Within DFT (r2SCAN), a V_O carrying 2 extra F atoms near the Al$_{2}$O$_{3}$/GaN(0001) heterointerface (amorphous Al$_{2}$O$_{3}$ on GaN(000$\bar{1}$) (N face), interface no. 2, 1.1 Å from the interface into the Al$_{2}$O$_{3}$) (remark: one site in one model; the defect moves or rebonds away from this site; not checked against measurements) is found to have a binding energy (positive if bound) relative to 2 separate atoms of interstitial F 5.2 Å into the amorphous Al2O3 (Fermi level at mid-gap of GaN) of 2.68 eV and a binding energy (positive if bound) relative to 2 separate atoms of interstitial F 5.2 Å into the amorphous Al2O3 (Fermi level at the CBM of GaN) of 0.32 eV.